Crystal & Case & Functional & Remark & Segregation energy E_seg (zero: solute substituting in bulk CoSi2, negative: bound) [eV] \\
\hline
Cl_Co at the Σ3 (112)[1-10] STGB in fluorite-structured CoSi2 & substituting on the most compressed Co site, one solute atom per 1.04 nm² & DFT (r2SCAN) & not checked against measurements & 0.55 \\